{"compound": "the gas-phase insertion GaF3 + SiCl2 → Ga(SiCl2F)F2", "method": "PW6B95-D3(BJ)//ωB97X-D3(BJ)", "ΔH_rxn at 298 K [kJ mol⁻¹]": -229.6}
{"compound": "gas-phase reaction SiMe3(NiPr2) → SiHMe3 + iPrN=CMe2", "method": "r²SCAN-D4//PBE0-D3(BJ)", "remark": "not checked against measurements", "enthalpy of reaction at 298 K [kJ mol⁻¹]": 106.2}
{"compound": "gas-phase reaction CH3CH(CH3)OH → CH3C(CH3)OH + H", "method": "r²SCAN-D4//PBE0-D3(BJ)", "remark": "not checked against measurements", "enthalpy of reaction at 298 K [kJ mol⁻¹]": 364.9}
{"compound": "gas-phase reaction Li(NEt2) → Li(NHEt) + C2H4", "method": "CCSD(T)//PBE0-D3(BJ)", "remark": "not checked against measurements", "enthalpy of reaction at 298 K [kJ mol⁻¹]": 81.2}
{"compound": "gas-phase reaction RuH2(CO)4 + NH3 → RuH(NH2)(CO)4 + H2", "method": "CCSD(T)//PBE0-D3(BJ)", "remark": "not checked against measurements", "enthalpy of reaction at 298 K [kJ mol⁻¹]": 92.8}
{"compound": "gas-phase conversion of MoF5 to MoClF4 via protonolysis by HCl with release of HF", "method": "CCSD(T)//ωB97X-D3(BJ)", "remark": "the same calculation in ωB97M-V missed its lab check on transition metals' reaction enthalpies", "ΔH_rxn at 298 K [kJ mol⁻¹]": -7.8}
{"compound": "the gas-phase reaction SnCl3(OEt) → SnCl3(OH) + C2H4", "method": "PBE0-D3(BJ)", "remark": "not checked against measurements", "enthalpy of reaction at 298 K [kJ mol⁻¹]": 71.6, "entropy change of the reaction at 298 K and 1 bar [J/(mol K)]": 171}
{"compound": "gas-phase reaction HfCpCl3 + Si(OH)(OSiH3)3 → HfCp(OH)Cl2 + SiCl(OSiH3)3", "system": "second reactant: a molecular model of a lone silanol; surface modeled: silica", "method": "ωB97M-V//ωB97X-D3(BJ)", "remark": "not checked against measurements", "ΔH_rxn at 298 K [kJ mol⁻¹]": 38.5, "reaction free energy ΔG at 100 °C and 1 bar [kJ mol⁻¹]": 36.9, "reaction free energy ΔG at 200 °C and 1 bar [kJ mol⁻¹]": 36.4, "reaction free energy ΔG at 300 °C and 1 bar [kJ mol⁻¹]": 35.8, "reaction free energy ΔG at 400 °C and 1 bar [kJ mol⁻¹]": 35.1}
{"compound": "gas-phase ligand exchange between Ni(CH2CHCH2)2 and AlH3 to form NiH(CH2CHCH2) and AlH2(CH2CHCH2)", "method": "PBE0-D3(BJ)//ωB97X-D3(BJ)", "remark": "not checked against measurements", "ΔH_rxn at 298 K [kJ mol⁻¹]": 112.2}
{"compound": "the gas-phase reaction S(NEt2)2 → SH(NEt2) + EtN=CHMe", "method": "r²SCAN-D4//PBE0-D3(BJ)", "remark": "not checked against measurements", "enthalpy of reaction at 298 K [kJ mol⁻¹]": 35.3}
{"compound": "gas-phase reaction Al(CH2CHCH2)I2 → AlI + CH2CHCH2I", "method": "RPBE//PBE0-D3(BJ)", "remark": "not checked against measurements", "enthalpy of reaction at 298 K [kJ mol⁻¹]": 210.5}
{"compound": "the gas-phase reaction SiMe4 + H2S → SiMe3(SH) + CH4", "method": "ωB97M(2)//PBE0-D3(BJ)", "remark": "not checked against measurements", "enthalpy of reaction at 298 K [kJ mol⁻¹]": -66.0}
{"compound": "the gas-phase protolysis BCl3 + H2O2 → BCl2OOH + HCl", "method": "PBE0-D3(BJ)//ωB97X-D3(BJ)", "ΔH_rxn at 298 K [kJ mol⁻¹]": -44.2}
{"compound": "the gas-phase reaction In(acac)3 + HF → InF(acac)2 + Hacac", "system": "acac: acetylacetonato", "method": "PBE0-D3(BJ)", "remark": "not checked against measurements", "enthalpy of reaction at 298 K [kJ mol⁻¹]": 31.7, "entropy change of the reaction at 298 K and 1 bar [J/(mol K)]": 68}
{"compound": "gas-phase reaction SnH3(tBu) → SnH4 + Me2C=CH2", "method": "PBE0-D3(BJ)", "remark": "not checked against measurements", "enthalpy of reaction at 298 K [kJ mol⁻¹]": 87.9, "entropy change of the reaction at 298 K and 1 bar [J/(mol K)]": 150}
{"compound": "the gas-phase reaction Rh(Me-amd)(C2H4)2 + NH3 → Rh(NH2)(C2H4)2 + HMe-amd", "system": "Me-amd: N,N'-dimethylacetamidinato", "method": "CCSD(T)//PBE0-D3(BJ)", "remark": "not checked against measurements", "enthalpy of reaction at 298 K [kJ mol⁻¹]": 138.9}
{"compound": "gas-phase reaction P(OEt)3 → P(OH)(OEt)2 + C2H4", "method": "r²SCAN-D4//PBE0-D3(BJ)", "remark": "not checked against measurements", "enthalpy of reaction at 298 K [kJ mol⁻¹]": 67.2}
{"compound": "silylation channel of the gas-phase RhCl3 + SiH4 reaction leading to Rh(SiH3)Cl2 + HCl", "method": "PBE0-D3(BJ)//ωB97X-D3(BJ)", "remark": "not checked against measurements; a ground state's spin is unsure", "ΔH_rxn at 298 K [kJ mol⁻¹]": -100.0}
{"compound": "gas-phase reaction SbH2(tBu) → SbH + isobutane", "method": "ωB97M-V//PBE0-D3(BJ)", "remark": "not checked against measurements", "enthalpy of reaction at 298 K [kJ mol⁻¹]": 61.3, "ΔG (298 K, 1 bar) [kJ mol⁻¹]": 20, "ΔG (500 K, 1 bar) [kJ mol⁻¹]": -8, "ΔG (700 K, 1 bar) [kJ mol⁻¹]": -34}
{"compound": "gas-phase reaction Al(dmap)(CH3)2 → Al(CH3N(CH3)CHCH(CH3)O)(CH3) + CH4", "system": "dmap: 1-dimethylamino-2-propoxide", "method": "rev-vdW-DF2//PBE0-D3(BJ)", "remark": "not checked against measurements", "enthalpy of reaction at 298 K [kJ mol⁻¹]": 146.7}
{"compound": "gas-phase reaction MoOCl2 → MoOCl + Cl", "method": "PBE0-D3(BJ)", "enthalpy of reaction at 298 K [kJ mol⁻¹]": 426.9, "ΔrS(298 K, 1 bar) [J/(mol K)]": 130}
{"compound": "gas-phase ligand exchange between B(CH3)3 and AlCl3 to form BCl(CH3)2 and Al(CH3)Cl2", "method": "ωB97M-V//ωB97X-D3(BJ)", "remark": "not checked against measurements", "ΔH_rxn at 298 K [kJ mol⁻¹]": 40.1, "reaction free energy ΔG at 100 °C and 1 bar [kJ mol⁻¹]": 30.6, "reaction free energy ΔG at 200 °C and 1 bar [kJ mol⁻¹]": 28.0, "reaction free energy ΔG at 300 °C and 1 bar [kJ mol⁻¹]": 25.3, "reaction free energy ΔG at 400 °C and 1 bar [kJ mol⁻¹]": 22.5}
{"compound": "gas-phase reaction Zr(OEt)4 + HF → ZrF(OEt)3 + EtOH", "method": "ωB97M-V//PBE0-D3(BJ)", "remark": "not checked against measurements", "enthalpy of reaction at 298 K [kJ mol⁻¹]": -48.5, "ΔG (298 K, 1 bar) [kJ mol⁻¹]": -60, "ΔG (500 K, 1 bar) [kJ mol⁻¹]": -71, "ΔG (700 K, 1 bar) [kJ mol⁻¹]": -81}
{"compound": "the gas-phase reaction HCl + Si(NH2)4 → NH3 + SiCl(NH2)3", "system": "second reactant: a molecular model of an amino group; surface modeled: silicon nitride", "method": "PW6B95-D3(BJ)//ωB97X-D3(BJ)", "remark": "not checked against measurements", "ΔH_rxn at 298 K [kJ mol⁻¹]": -43.7}
{"compound": "gas-phase ligand exchange between TiBr4 and Al(CH3)2Cl to form TiBr3Cl and Al(CH3)2Br", "method": "PW6B95-D3(BJ)//ωB97X-D3(BJ)", "remark": "not checked against measurements", "ΔH_rxn at 298 K [kJ mol⁻¹]": 2.7}
{"compound": "gas-phase reaction Rh(hfac)(chd) + H2 → RhH(chd) + Hhfac", "system": "chd: 1,3-cyclohexadiene, hfac: hexafluoroacetylacetonato", "method": "ωB97M(2)//PBE0-D3(BJ)", "remark": "not checked against measurements", "enthalpy of reaction at 298 K [kJ mol⁻¹]": 217.4}
{"compound": "gas-phase reaction AsCl3 + NH3 → AsCl2(NH2) + HCl", "method": "ωB97M(2)//PBE0-D3(BJ)", "remark": "not checked against measurements", "enthalpy of reaction at 298 K [kJ mol⁻¹]": 29.6}
{"compound": "the gas-phase reaction CoF2 → CoF + F", "method": "rev-vdW-DF2//PBE0-D3(BJ)", "enthalpy of reaction at 298 K [kJ mol⁻¹]": 532.4}
{"compound": "gas-phase reaction Ir(allyl)(cod) + NH3 → Ir(NH2)(cod) + propene", "system": "cod: 1,5-cyclooctadiene", "method": "ωB97M(2)//PBE0-D3(BJ)", "remark": "not checked against measurements; a species has a lower, rearranged form", "enthalpy of reaction at 298 K [kJ mol⁻¹]": 120.0}
{"compound": "gas-phase reaction MoOF3 + H2 → Mo(O)HF2 + HF", "method": "ωB97M(2)//PBE0-D3(BJ)", "remark": "not checked against measurements", "enthalpy of reaction at 298 K [kJ mol⁻¹]": 68.5}
{"compound": "gas-phase reaction TaF5 + SiH4 → TaHF4 + SiH3F", "method": "r²SCAN-D4//PBE0-D3(BJ)", "remark": "not checked against measurements", "enthalpy of reaction at 298 K [kJ mol⁻¹]": 58.7}
{"compound": "gas-phase reaction Ta(NtBu)(NMe2)3 + SiH4 → Ta(NtBu)H(NMe2)2 + SiH3(NMe2)", "method": "CCSD(T)//PBE0-D3(BJ)", "remark": "not checked against measurements", "enthalpy of reaction at 298 K [kJ mol⁻¹]": 52.2}